Calculated properties

Formula, Case, Theory, Remark, ⁶⁷Zn C_Q [MHz], Quadrupolar asymmetry parameter ηQ
amorphous InGaZnO4 (a-InGaZnO4), "Zn atom (neighbours O at 1.90, 1.91 and 1.98 Å; H at 1.70 Å; nearest metal Ga at 2.94 Å; 1.7 Å from the defect) at an O vacancy holding one H (charge -1; as H on metal; the missing O was bonded to 1 In, 1 Ga and 1 Zn; nearest metals Zn at 2.0 Å, In at 2.1 Å, Ga at 2.2 Å, Ga at 2.6 Å and Ga at 2.9 Å)", r2SCAN, "such values missed their lab check; a learned potential made the glass; it may ionize in a larger cell; metals trap two of the electrons, and in HSE06 such forms are almost never as stable as charge +1; the sign means little, as η is near 1", 15.7, 0.93